At the HSE06 on r2SCAN geometries level, In2O3 (Ia-3) doped with bromine to 9.5×10²⁰ cm⁻³ (2.08% of the oxygen sites) (periodic array of neutral dopants, at the undoped r2SCAN lattice, no spin-orbit coupling) (remark: not checked against measurements) shows a Fermi energy above the conduction band edge for jellium doping of the pure host to the same electron density of 1.230 eV.

According to ωB97M-V//r2SCAN+rVV10, the reaction ZrCl2* + 2 F* → Zr vacancy + ZrF2Cl2(g) at a top Zr atom (originally bonded to 6 F; already out on the surface, 6.4 Å from its lattice site) on F-terminated m-ZrO2(-111) (18.0 F nm⁻²) (in a rebuilt form of the surface, 1.33 nm² cell) (remark: not checked against measurements; the surface has many rebuilt forms, and lower ones may exist; the surface is metastable, as it has a lower form) has an E_des of the etch product of 2.48 eV.

According to HSE06 hybrid DFT, B-site Ce (Ce_B) in cubic BN (remark: not converged with the cell's size; less sure for a partly filled d or f shell; the host's gap may be too narrow; not checked against measurements) has a (+/0) thermodynamic transition level above the valence band edge of 3.62 eV and a donor ionization energy (+/0) of 2.17 eV.

At the rev-vdW-DF2 level, BH3 adsorbed on Rh(111) precovered with hexafluoroacetylacetonate at 1.3 per nm² (1.57 nm² cell, hfac: hexafluoroacetylacetonate) shows a shortest B–Rh bond length between adsorbate and surface of 2.12 Å, a shortest H–Rh bond length between adsorbate and surface of 1.81 Å and a maximum B-H bond length within the adsorbate of 1.32 Å.

At the HSE06 on r2SCAN geometries level, an O atom (bonded to 3 In and 1 Zn; 3.05 Å from the defect) at an O vacancy (charge +2; the missing O was bonded to 4 Zn; nearest metals Zn at 1.5 Å, Zn at 1.9 Å, Zn at 2.8 Å, Zn at 2.9 Å and Zn at 3.0 Å) in In-Zn-O in the amorphous phase (In:Zn at. ratio 1:3) (remark: such values missed their lab check; a learned potential made the glass; includes a lasting rearrangement of the glass) shows a C_Q(¹⁷O) of 3.28 MHz.

At the HSE06 on r2SCAN geometries level, an O atom (bonded to 3 In; 2.06 Å from the defect) at interstitial H (charge -1; as a hydroxyl; nearest metals Ga at 2.3 Å, Ga at 2.6 Å, Zn at 2.6 Å, Ga at 2.7 Å and In at 2.9 Å) in amorphous In-Ga-Zn oxide (In:Ga:Zn = 3:2:1) (remark: such values missed their lab check; a learned potential made the glass; it may ionize in a larger cell; metals trap two of the electrons, and in HSE06 such forms are almost never as stable as charge +1) shows a C_Q(¹⁷O) of 4.68 MHz.

At the r2SCAN+rVV10 level, GaN:Zn,Ge (16.7 and 16.7 cat%, respectively), layered hexagonal structure with the layers fixed flat (stress-free, one quasi-random Ga32Zn8Ge8N48 cell) shows an average Bader charge of Ga of 1.70 e, an average Bader charge of Zn of 1.15 e, an average Bader charge of Ge of 2.10 e and an average Bader charge of N of -1.67 e.

According to r2SCAN meta-GGA, extra Si atom at an interstitial site near the SiO2/Si3N4 interface (1.8 Å into the amorphous SiO2 from interface 1, bonded to 1 N + 2 O + 1 Si at charge +2, bonded to 2 O + 2 Si at charge 0) (remark: one site in one model; a metastable level in HSE06; includes a wider rearrangement of the stack; the defect moves or rebonds away from this site; not converged with the cell's size; the same calculation in HSE06 missed its lab check) has an Et − Ev (+2/+1), a-Si3N4 of 1.29 eV.

According to r2SCAN+rVV10 on rev-vdW-DF2 geometries, an ordered monolayer of the amine C12H27N (R-NH2 → RNH2*, R = dodecyl) on bare (001) face of tetragonal W2N adopting the β-Mo2N structure (remark: not checked against measurements; the uncoated surface has a lower, rebuilt form; a small difference, which magnifies errors) has a differential reaction energy per molecule from 3.64 to 5.46 molecules/nm² (negative = favorable) of -2.0 eV.

According to r2SCAN ΔSCF, an O atom (neighbours Ga at 1.85 Å (which has 4 O), Ga at 1.89 Å (4 O), Ga at 2.07 Å (5 O); 2.68 Å from the defect) at interstitial H (charge -1; as H on metal; nearest metals Ga at 1.6 Å, Ga at 2.3 Å, Ga at 3.0 Å, Ga at 3.1 Å and Ga at 3.2 Å) in Ga2O3 (amorphous) (remark: not checked against measurements; a learned potential made the glass; usually not the lowest form at this charge; without the cell's charged background, about 0.2 eV higher per unit of positive charge) has a ΔEB(O 1s) with respect to the pristine-film O average of -0.30 eV.

At the r2SCAN+rVV10 level, layered hexagonal ZnS doped with 41.7 cat% Cd, held flat (stress-free, one quasi-random Zn28Cd20S48 cell) (remark: not checked against measurements) shows a total energy relative to the wurtzite structure of 273.3 meV per formula unit.

At the DD-PBE0 on HSE06 geometries level, a complex of Al-site Mg and Al-site C (Mg_Al–C_Al) in alpha-Al2O3 (charge +2, spin 1, about C1 symmetry, nucleus: O with 3 Al at 1.86 to 2.06 Å, 2.75 Å from the atom with the most spin) shows an a_iso(¹⁷O) of -28.5 MHz, an A_dip(¹⁷O) (A∥ = A_iso + 2A_dip) of -61.8 MHz, a nuclear quadrupole coupling constant of ¹⁷O of -13.1 MHz and a N↑ − N↓ in the atom's Voronoi cell of 0.795 electrons.

According to RPBE on r2SCAN geometries, one impact of a neutral 35 eV Ar atom on GaN(0001) with an Cl to top-Ga ratio of 3:4 (incident along the normal, aimed at a point 0.1 Å from the middle of the widest gap between the top atoms, on a line that passes 0.89 Å from Ga 0.1 Å below the top and 0.96 Å from N 0.7 Å below the top, slab at 0 K) (remark: not checked against measurements; a longer run might end differently; one trajectory, not a mean; too near zero to tell its sign) has an E(relaxed slab) + E(departed species at rest) − E(initial slab) − E(free projectile) of 0.01 eV.

According to PBEsol ΔSCF on r2SCAN+rVV10 geometries, a Zr atom (in C7H11NZr; bonded to N and 5 C, and to 4 O of the surface) of the adsorbed product of the step O-H* + O-Zr(C5H5)(NMe2)2* → (O)2Zr(C5H5)(NMe2)* + HNMe2 (earlier: ZrCp(NMe2)3 binds at O-H and loses NMe2 as HNMe2) on HfO2(-111) (monoclinic, hydroxylated, 2.3 terminal OH nm⁻² + 2.3 bridging OH nm⁻²) (coverage 0.76 per nm²) (remark: its lab check passed, but had no case like this; its calibration, in a metal, may not carry over; the product may have lower forms; less sure for a transition metal in a compound) has a binding energy Eb of the zirconium 3d5/2 level with respect to the vacuum level of the surface without adsorbates (calibrated to one measured line) of 185.66 eV.

According to r2SCAN + one-dimensional multiphonon theory with HSE06 coupling, La-site Co (Co_La) in A-type La2O3 (net spin 5 μB at charge +3 and 6 μB at charge +2) (remark: the same atoms are lower as another defect; may be a broken-symmetry spin state; the spin is unsure; one charge would lose its carrier to a band; the host also self-traps holes; from an extrapolated curve; such values missed their lab check badly, and real capture can be far faster) has a hole capture cross section by direct multiphonon emission at 300 K for the defect in charge state +2 of 2.5e-22 cm².

According to DD-PBE0 on HSE06 geometries, a complex of a missing N atom and Al-site Y (v_N–Y_Al) in AlN (charge -2, spin 1/2, about Cs symmetry, nucleus: Al with 3 N at 1.93 to 1.98 Å, 2.8 Å from the atom with the most spin) has an aluminum-27 nuclear quadrupole coupling eQV_zz/h of -10.3 MHz and a N↑ − N↓ in the atom's Voronoi cell of 0.076 electrons.

At the optB86b-vdW on r2SCAN geometries level, C-site Bi (Bi_C) in Ti2CN (space group I41/amd) (an ordered alloy) (remark: not checked against measurements) shows a defect formation energy of dissolved Bi, carbon chemical potential from diamond, Bi from its bulk of 9.99 eV.

According to rev-vdW-DF2, the reaction Ni(EtCp)2* → Ni(cyclo[C(CHCH3)CHCHCHCH])(EtCp)* + H* on Al/Ni-terminated NiAl(110) precovered with 1.8 CH3CH(CH2)CH3 per nm² (1.64 nm² cell) (remark: this method missed its lab check on clean surfaces' barriers) has an energy barrier for the surface reaction from the adsorbed initial state of 0.81 eV.

At the DD-r2SCAN + one-dimensional multiphonon theory with HSE06 coupling level, a complex of Si-site Ti and Si-site Mg (Ti_Si–Mg_Si) in β-Si3N4 (net spin 1 μB at charge -1 and 0 μB at charge -2) (remark: from an extrapolated curve; such values missed their lab check badly, and real capture can be far faster) shows a hole capture cross section by direct multiphonon emission at 300 K for the defect in charge state -2 of 3.1e-15 cm².

According to r2SCAN meta-GGA, a complex of a missing C atom and C-site B (v_C–B_C) in 4H-SiC (on the quasi-cubic site of C and the quasi-cubic site of C, net spin 1 μB at charge 0 and 0 μB at charge -1) (remark: this method missed its lab check) has an acceptor ionization energy (0/-) of 1.69 eV and a (0/-) thermodynamic transition level below the conduction band edge of 0.91 eV.

At the HSE06 on r2SCAN geometries level, a Zn atom (bonded to 4 O; to 5 O without the defect; 3.90 Å from the defect) at an O vacancy holding one H (charge +1; as H on metal; the missing O was bonded to 1 Ga and 3 Zn; nearest metals Ga at 1.8 Å, Zn at 2.0 Å, Zn at 2.3 Å, Zn at 3.1 Å and Ga at 3.4 Å) in amorphous Ga-Zn oxide (Ga:Zn = 1:2) (remark: such values missed their lab check; a learned potential made the glass; includes a lasting rearrangement of the glass) shows a ⁶⁷Zn quadrupolar coupling constant C_Q of -17.5 MHz.

According to HSE06 on r2SCAN geometries, an O atom (bonded to 1 In, 1 Ga and 1 Zn; to 2 In, 1 Ga and 1 Zn without the defect; 1.81 Å from the defect) at an O vacancy (charge +2; the missing O was bonded to 1 In, 1 Ga and 1 Zn; nearest metals In at 2.2 Å, Ga at 2.3 Å, Zn at 2.4 Å, Zn at 3.2 Å and Zn at 3.3 Å) in amorphous oxide with a metal composition of In:Ga:Zn = 1:1:2 (remark: such values missed their lab check; a learned potential made the glass) has a C_Q(¹⁷O) of 4.56 MHz.

At the HSE06 on r2SCAN geometries level, a Ga atom (bonded to 5 O; to 4 O without the defect; 2.48 Å from the defect) at interstitial H (charge -1; as a hydroxyl; nearest metals Zn at 2.4 Å, Ga at 2.5 Å, Ga at 2.5 Å, Ga at 2.6 Å and Zn at 3.3 Å) in amorphous oxide with a metal composition of In:Ga:Zn = 2:1:3 (remark: such values missed their lab check; a learned potential made the glass; metals trap two of the electrons, and in HSE06 such forms are almost never as stable as charge +1; includes a lasting rearrangement of the glass) shows a ⁷¹Ga quadrupolar coupling constant C_Q of -15.9 MHz.

At the RPBE on rescaled r2SCAN geometries level, a freestanding 1.48-nm-thick (01-12)-oriented thin film of Al3Pt2 (space group P-3m1) (21 atomic layers, 300 K, current along [2-1-10]) (remark: not checked against measurements) shows a G_ball/W (ΔEF = -0.2 eV) of 9.63 G₀/nm, a G_ball/W (ΔEF = -0.1 eV) of 10.2 G₀/nm, a G_ball/W (ΔEF = +0.1 eV) of 7.85 G₀/nm and a G_ball/W (ΔEF = +0.2 eV) of 7.21 G₀/nm.